First-principles data

formula; system; theory; remark; vertical emission energy for radiative capture of an electron by the defect in charge state +3 [eV]; vertical optical ionization energy, electron to the conduction band, initial charge state +2 [eV]
monoclinic hafnia; point defect P_{O}, O site with Hf coordination number 3 and average bond distance 2.08 Å, supercell moment 0 μB for charge +3, 1 μB for charge +2, metastable atomic arrangement for charge +3; HISS; "it has rearranged away from the named sites; one charge is never the lowest (negative U); such values missed their lab check"; 1.32; 5.28